DFT results

transition-state theory on rev-vdW-DF2//r2SCAN+rVV10 run on amorphous SiO2 with 4.1×10¹⁴ OH/cm², reaction O-H* + Ru(EtCp)(dmpd) → O-Ru(EtCp)* + Hdmpd (Ru(EtCp)(dmpd) = (2,4-dimethylpentadienyl)(ethylcyclopentadienyl)ruthenium) at a full inhibitor layer of acetic acid (bound by AcOH + OH* → C2H3O2* + H2O; 3.4 per nm²), cell footprint 1.45 nm², gas pressure set to 10 Pa (remark: not checked against measurements; crowded by its periodic images; from a constrained structure, not a true saddle; one patch of a glass that a learned potential made; the slab has a lower form; with estimated vibrations) finished: log10 of the net rate per site in s⁻¹ at 150 °C, ignoring competing reactions = -14.7, log10 of the net rate per site in s⁻¹ at 250 °C, ignoring competing reactions = -12.2, log10 of the net rate per site in s⁻¹ at 350 °C, ignoring competing reactions = -10.5